Calculated properties

* Ag-doped Ni at 800 K: r²SCAN GB segregation free energy -0.606 eV, most negative segregation energy -0.917 eV, volume increase per atom of solute in solid solution 6.73 Å^3